{"formula": "ZrPtNi4", "sg": "No. 216", "xc": "HSE06 hybrid DFT", "formation energy from the elements [eV/atom]": -0.45}
{"formula": "Zr2NbIr", "sg": "Ama2", "case": "on the lattice of Ta2NbIr", "xc": "r2SCAN meta-GGA", "calculated energy gap [eV]": 0.00}
{"formula": "W3Ta2C5", "sg": "No. 187", "case": "using the W3Mo2C5 cell parameters", "xc": "HSE06 hybrid DFT", "average DOS within approximately ±0.2 eV of the Fermi level [states/eV per atom]": 0.298}
{"formula": "Ni3Sn4", "sg": "No. 12", "case": "at p = 15 GPa", "xc": "DFT (PBEsol)", "average DOS within approximately ±0.2 eV of the Fermi level [states/eV per atom]": 0.352}
{"formula": "La4Te2Se2HF3", "sg": "No. 8", "xc": "r2SCAN meta-GGA", "formation energy from the elements [eV/atom]": -2.80}
{"formula": "HfTiO", "sg": "No. 156", "case": "using the HfZrO cell parameters", "xc": "r2SCAN meta-GGA", "nearest-neighbor distance averaged over all atoms [Å]": 2.318, "mean Ti-site bond distance (CN = 3) [Å]": 2.302}
{"formula": "YPt3P", "sg": "No. 99", "case": "ε_biax = -2% in the (001) plane", "xc": "r2SCAN+SOC", "average volume per atom [Å3/atom]": 16.9}
{"formula": "antiperovskite Sr3PbO", "case": "ε_biax = +1% in the (110) plane", "xc": "AM05", "lowest zone-centre optic mode frequency (negative when imaginary) [cm^-1]": 64.50}
{"formula": "NaLi3Zn2Ge2Se8", "sg": "No. 1", "xc": "r2SCAN meta-GGA", "calculated energy gap [eV]": 2.33}
{"formula": "PdFe8", "sg": "I4/mmm", "xc": "DFT (PBEsol)", "lowest zone-centre optic mode frequency (negative when imaginary) [cm^-1]": 109.4}
{"formula": "HfPtNiZn", "sg": "Imm2", "xc": "DFT (PBEsol)", "average volume per atom [Å3/atom]": 14.8}
{"formula": "MgIr3", "sg": "Imm2", "xc": "mBEEF", "average volume per atom [Å3/atom]": 13.9}
{"formula": "MgCu4In", "sg": "No. 216", "xc": "PET-OMAD-S (machine-learned potential)", "polycrystalline longitudinal sound velocity [km s⁻¹]": 4.566, "transverse wave speed cT in a polycrystalline solid [km s⁻¹]": 2.386, "Debye temperature from elastic wave velocities [K]": 329.4}
{"formula": "Zn3Al", "sg": "I4/mmm", "xc": "r2SCAN+rVV10", "average DOS within approximately ±0.2 eV of the Fermi level [states/eV per atom]": 0.275, "mean Fermi speed [10⁵ m/s]": 14.47}
{"formula": "Sr2PbO4", "sg": "No. 139", "xc": "r2SCAN meta-GGA", "lowest zone-centre optic mode frequency (negative when imaginary) [cm^-1]": -39.95, "relative permittivity εr (electronic contribution, averaged over directions)": 4.230, "polarization-averaged long-wavelength refractive index": 2.057, "optical anisotropy Δn (ne − no)": -0.004}
{"formula": "InGa2Al2As5", "sg": "No. 160", "xc": "r2SCAN meta-GGA", "hole effective mass (harmonic mean over directions) [m_e]": 0.197}